Calculated properties

compound; case; functional; remark; result
YPb3 on a silicon (001) substrate; -; DFT-r2SCAN; -; interface energy 0.55 J/m²
V3Ir on an AlGaN2 (000-1) substrate; -; DFT-r2SCAN; -; interface energy 1.17 J/m²
β-MoTe2 (001) grown on potassium triselenide (100); -; r²SCAN+rVV10; -; "shortest distance across 2.92 Å; interface dipole -0.07 eV"
P3121 BeF2(10-10) on Pnma BaSi2O5(100); -; r²SCAN+rVV10 with HSE06 band edges; -; "valence offset (film less substrate) -3.07 eV; conduction offset (film less substrate) 1.31 eV"
ScPd2Ga on a 3C-SiC (110) substrate; -; r²SCAN with HSE06 band edges; this method failed its lab check; "electron barrier 0.94 eV; hole barrier 1.28 eV"
Be_Ga at the Pt(311)/GaN(10-10) interface; 0.67 × 10¹⁴ atoms per square centimeter; DFT-r2SCAN; "an idealized interface; this method failed its lab check on Si and Ge"; shift of the electron barrier (doped less clean) 0.02 eV
ZrMo2 on diamond(111); -; DFT-r2SCAN; -; interface energy 2.79 J/m²
copper(I) bromide (110) grown on gallium arsenide (110); -; r²SCAN+rVV10; -; "work of separation 0.91 J/m²; shortest distance across 2.29 Å; interface dipole 0.13 eV"
iridium (111) on barium oxide (110); -; r²SCAN+rVV10; this method failed a lab check: a work of adhesion's change between two substrates; "work of separation 1.27 J/m²; work of adhesion (at most twice the metal's surface energy) 1.27 J/m²; contact angle 124 degrees"
cobalt aluminide (110) grown on Nb5Te4 (110); -; r²SCAN+rVV10; -; "work of separation 1.58 J/m²; shortest distance across 2.43 Å; contact potential 1.05 eV"
magnesium fluoride (101) grown on distrontium germanide (100); -; r²SCAN+rVV10; -; "work of separation 0.55 J/m²; shortest distance across 2.46 Å; interface dipole 0.24 eV"
rhodium monotelluride (10-10) grown on tantalum dioxide (100); -; r²SCAN+rVV10; -; "work of separation 0.29 J/m²; shortest distance across 2.94 Å; contact potential 0.07 eV"
P63/mmc Ti2GaC(0001) on F-43m AlP(110); -; r²SCAN+rVV10 with HSE06 band edges; this method failed a lab check: a barrier's change between two metals on one substrate; "electron barrier 0.42 eV; hole barrier 1.85 eV"
titanium trialuminide (112) grown on tin niobate (100); -; r²SCAN+rVV10; this method failed a lab check: work of separation; work of separation 0.94 J/m²
film of crystalline Ti3TaN4 on amorphous alumina, with 4.5 interfacial O atoms per nm²; -; r²SCAN with HSE06 band edges; "a learned potential made the glass; doubtful"; hole barrier 3.217 eV
AlAs0.5P0.5/Hg0.1875Mg0.8125S0.75Se0.25 on Ge(110); -; HSE06 + spin-orbit coupling; this method failed a lab check: barrier for electrons; electron barrier from the first layer into the second -0.376 eV
Ia-3 La2O3(110) on Im-3m Mo(110); -; r²SCAN+rVV10; "an idealized interface; this method failed its lab check"; "inverse interface capacitance with frozen ions -2.5 m²/F; added equivalent oxide thickness with frozen ions -0.9 Å"
molybdenum (100)/ML indium monoselenide contact; -; r²SCAN+rVV10 with HSE06 band edges; "the sheet didn't stay whole; this method failed a lab check: a barrier's change between two contacts, against spectra"; "electron barrier 1.051 eV; hole barrier 1.361 eV"
Pnma SrSnO3(001) on F-43m BP(110); -; r²SCAN+rVV10 with HSE06 band edges; -; "valence offset (film less substrate) -3.35 eV; conduction offset (film less substrate) -1.73 eV"
4H-SiC channel with an amorphous B0.9Nb0.1O1.6 dielectric; -; r²SCAN with hybrid band edges; "a learned potential made the glass; this method failed a lab check: barrier for electrons"; electron barrier 1.331 eV
gadolinium orthogallate (110) grown on NbBO4 (110); -; r²SCAN+rVV10; -; "work of separation 1.36 J/m²; shortest distance across 1.96 Å; interface dipole -1.66 eV"
strontium hydride chloride (001) grown on indium antimonide (100); -; r²SCAN+rVV10; -; "work of separation 0.20 J/m²; shortest distance across 2.98 Å; interface dipole -0.06 eV"
Ca3PN (110)/calcium fluoride (110) heterointerface; -; r²SCAN+rVV10 with HSE06 band edges; -; "valence offset (film less substrate) 6.94 eV; conduction offset (film less substrate) -0.94 eV"
Pm-3m BaNbO3(111) on R-3c Ga2O3(0001); -; r²SCAN+rVV10 with HSE06 band edges; this method failed a lab check: a barrier's change between two metals on one substrate; "electron barrier 0.03 eV; hole barrier 4.61 eV"
amorphous Zr0.7Si0.3O2 on GaN; -; DFT-r2SCAN; a learned potential made the glass; "insulator density 4.330 g/cm³; insulator's optical permittivity 3.728"
PbHfO3/SrZrO3 on PbHfO3(001); -; a dielectric-dependent hybrid + spin-orbit coupling; -; "hole barrier from the first layer into the second 1.219 eV; calculated first layer's gap 3.484 eV; calculated second layer's gap 5.925 eV"
Nb5Se4 (110) grown on monoclinic hafnium oxide (10-1); -; r²SCAN+rVV10; -; "shortest distance across 2.08 Å; interface dipole 0.43 eV"
PtAl (100) grown on strontium yttrium oxide (001); -; r²SCAN+rVV10; this method failed a lab check: work of separation; work of separation 1.58 J/m²
film of HfY on amorphous alumina; -; DFT-r2SCAN; "a learned potential made the glass; this method failed a lab check: effective work function on HfO₂"; effective work function 3.419 eV
Na in an interfacial interstitial site of the Si-on-Si0.75Ge0.25(001) heterostructure; 1.66 × 10¹⁴ atoms per square centimeter; DFT-HSE06; the alloy is an ordered stand-in; "energy relative to the main interface site (as an interstitial, in the interior of Si0.75Ge0.25) -0.01 eV; energy relative to the main interface site (as an interstitial, in the interface) 0.00 eV; energy relative to the main interface site (as an interstitial, in the interior of Si) 0.15 eV"
BiAlxGa1−xO3 (x = 0.25)–BaxCa1−xSnO3 (x = 0.5) heterointerface, strained to K0.5Ag0.5Ta0.5Sb0.5O3 (001); -; a dielectric-dependent hybrid + spin-orbit coupling; this method failed a lab check: barrier for electrons; electron barrier from the first layer into the second -0.418 eV
ErSi on 3C-SiC(110); -; DFT-r2SCAN; -; interface energy 2.05 J/m²